DFT results

compound & space group & functional & result \\
\hline
Rb3TlPu2Se6 & C2/m & r²SCAN+rVV10 shifted to the HSE06 gap & calculated optical absorption onset relative to E$_{g}$ 0.07 eV; photon energy at which the direct absorption coefficient reaches 10 μm⁻¹ 1.05 eV; α$_{direct}$ at λ = 589 nm 15 per μm; ideal solar conversion efficiency of a 0.5 micron thick PV cell without phonon-assisted absorption 17.6 % \\
LaAlNpO6 & P-31c & r²SCAN shifted to the HSE06 gap & photon energy at which the direct absorption coefficient reaches 1 μm⁻¹ 3.78 eV; calculated optical absorption onset relative to E$_{g}$ 0.14 eV; photon energy at which the direct absorption coefficient reaches 10 μm⁻¹ 4.64 eV; α$_{direct}$ at λ = 589 nm 0.00 per μm; ideal solar conversion efficiency of a 0.5 micron thick PV cell without phonon-assisted absorption 0.3 % \\
Au$_{2}$Li$_{4}$SnZn & P$\bar{4}$m2 & r2SCAN & smallest lithium–lithium separation d$_{min}$ 2.64 Å; first-neighbor distance r(Li–Zn) 2.64 Å; first-neighbor distance r(Li–Au) 2.67 Å; first-neighbor distance r(Au–Sn) 2.81 Å \\
titanite-type CaSi2O5 & C2/c & r2SCAN & mean atoms-in-molecules (AIM) charge on Ca 1.62 e; mean atoms-in-molecules (AIM) charge on Si 3.33 e; mean atoms-in-molecules (AIM) charge on O -1.66 e \\
HfPt9In2 & P4/mmm & r2SCAN & CIE L* 83; CIELAB a* (+ red, − green) -1; b* value -1; CIELAB chroma 1 \\
Rb$_{3}$ScSe$_{6}$U$_{2}$ & C2/m & r²SCAN+rVV10 & net spin moment 0.50 Bohr magnetons per atom \\
SrPt2Au4 & I4/mmm & r2SCAN & imaginary part of the interband dielectric function at 0.5 eV 28; imaginary part of the interband dielectric function at 0.75 eV 41; imaginary part of the interband dielectric function at 1 eV 39; imaginary part of the interband dielectric function at 1.25 eV 34; imaginary part of the interband dielectric function at 1.5 eV 22; imaginary part of the interband dielectric function at 2 eV 17 \\
Br$_{8}$RbTl$_{2}$U & P2/m & HSE06 & calculated E$_{g}$ 1.58 eV \\
AuCu$_{3}$Y$_{2}$ & Imm2 & r2SCAN & smallest copper–copper separation d$_{min}$ 2.33 Å; first-neighbor distance r(Cu–Au) 2.50 Å; first-neighbor distance r(Y–Cu) 2.98 Å \\
Al$_{2}$Rh$_{3}$Zr & P4/mmm & r2SCAN & E$_{f}$ -1.03 eV/atom \\
Ag$_{2}$FeY$_{8}$ & C2/m & r2SCAN & g(E$_{F}$) 0.69 per eV per atom \\
Al$_{2}$CrMn & P4mm & r2SCAN & chromium site moment -2.21 Bohr magnetons; manganese site moment 3.11 Bohr magnetons \\
O$_{8}$TaTe$_{2}$Y & Cmce & r2SCAN & slope of E$_{g}$ versus pressure 34.0 meV/GPa; calculated derivative of the band gap with respect to ln V -2.57 eV; bulk modulus B 75.6 GPa \\
SrCuGa2Si & Imm2 & r2SCAN & plasma energy 4.60 eV; Fermi velocity v$_{F}$ (rms) 8.39 ×10⁵ m/s; electrical resistivity times electron MFP 20.4 ×10⁻¹⁶ Ω m²; smallest principal plasma frequency 3.23 eV; maximum Drude plasma frequency 5.39 eV; ρ × λ (best axis) 14.9 ×10⁻¹⁶ Ω m² \\
EuIn & P4/mmm & r2SCAN & plasma energy 4.23 eV; Fermi velocity v$_{F}$ (rms) 4.90 ×10⁵ m/s; electrical resistivity times electron MFP 14.4 ×10⁻¹⁶ Ω m²; smallest principal plasma frequency 4.15 eV; maximum Drude plasma frequency 4.27 eV; ρ × λ (best axis) 14.3 ×10⁻¹⁶ Ω m² \\
Cs2HfW3O12 & C2 & r²SCAN shifted to the HSE06 gap & refractive index in the long-wavelength limit 2.04; electronic contribution to the dielectric constant 4.15; refractive index at 589 nm 2.10; birefringence Δn at long wavelengths 0.091; Δn at 589 nm 0.102; reciprocal dispersive power 25 \\
Cr$_{2}$MnSi & Immm & r2SCAN & CIE L* 80; CIELAB a* (+ red, − green) 0.00; b* value 0.00; CIELAB chroma 0.00 \\
CuY$_{4}$Zn$_{3}$ & P4/mmm & r2SCAN & g(E$_{F}$) 0.81 per eV per atom \\
C$_{24}$H$_{30}$Cd$_{2}$N$_{2}$O$_{10}$ & P$\bar{1}$ & r²SCAN+rVV10 & first-neighbor distance r(H–O) 0.98 Å; first-neighbor distance r(N–H) 1.03 Å; first-neighbor distance r(H–C) 1.08 Å; first-neighbor distance r(C–O) 1.26 Å; smallest carbon–carbon separation d$_{min}$ 1.39 Å; first-neighbor distance r(Cd–O) 2.27 Å \\
GeO$_{5}$Sc$_{2}$ & C2/c & r2SCAN & Sc 3d electron count per atom (filled states) 1.1; centroid of the occupied Sc 3d PDOS (E$_{VBM}$ = 0) -2.33 eV; Ge 4s electron count per atom (filled states) 0.5; centroid of the occupied Ge 4s PDOS (E$_{VBM}$ = 0) -6.60 eV; Ge 4p electron count per atom (filled states) 0.9; centroid of the occupied Ge 4p PDOS (E$_{VBM}$ = 0) -3.78 eV \\
Be$_{12}$Mo & I4/mmm & r2SCAN & imaginary part of the interband dielectric function at 0.5 eV 54; imaginary part of the interband dielectric function at 0.75 eV 46; imaginary part of the interband dielectric function at 1 eV 39; imaginary part of the interband dielectric function at 1.25 eV 33; imaginary part of the interband dielectric function at 1.5 eV 28; imaginary part of the interband dielectric function at 2 eV 13 \\
CuScTe$_{2}$ & C2/m & HSE06 & calculated E$_{g}$ 0.73 eV \\
Bi$_{5}$Cd$_{2}$In & Cm & r²SCAN+rVV10 & product of resistivity and electron mean free path along the least favourable axis 25.4 ×10⁻¹⁶ Ω m² \\
Li4CuTeO6 & C2 & HSE06 & calculated lowest direct bandgap 4.02 eV; calculated E$_{g}$^SOC 3.96 eV \\